Computed values

Compound; Symmetry; Case; Functional; Ionization energy [eV]
FrCdP(100) slab; P4/nmm; 9.0 Å thick; HSE06; 3.19
Ge2Si; P21; (001) surface, 11.7 Å film, hydrogen-capped; HLE17; 6.34
BaAlSnH; -; thin film exposing the (11-20) face, slab thickness of about 11 Å, indexed in the ordered cell, H atoms nearest the surface replaced with I; mTASK; 4.14
TaCoCuAl; F-43m; (110) surface, 4.2 Å film; WC; 4.39
Y2Sc2AlN5(100) slab; C2/m; 14.1 Å thick; HSE12s; 2.91
BaMg2Bi2(101) slab; I4/mmm; 17.6 Å thick; revTPSS; 4.29
Ca2BeN2; I4/mmm; (100) surface, 3.5 Å film; r2SCAN; 1.76
CuAlSeTe; Cc; (010) surface, 16.3 Å film; r2SCAN+rVV10; 5.30
MgAg2TeSe4(110) slab; Imma; 5.6 Å thick; HSE06; 5.30
SrWO4; -; thin film exposing the (010) face, slab thickness of about 12 Å, indexed in the ordered cell, O atoms nearest the surface replaced with Se; WC; 5.71
AlSe; P63mc; 2D sheet, 1 ML; BLYP+D3(BJ); 5.45
Pb2HgS3(100) slab; C2/m; 6.0 Å thick; PBEsol; 4.38
KCuTe; P63/mmc; (11-20) surface, 4.4 Å film; HSE12s; 4.69
YSiTe3; -; neutral Si antisite on the Te site in a sheet, periodic cell with 40 atoms; PBEsol; 5.38
Na2Li2PbSb2(10-11) slab; R-3m; 8.4 Å thick; r2SCAN; 3.89
ordered Cd0.2Zn0.8Se0.4Te0.6(11-20) slab; R3m; 6.3 Å thick; PBEsol; 5.41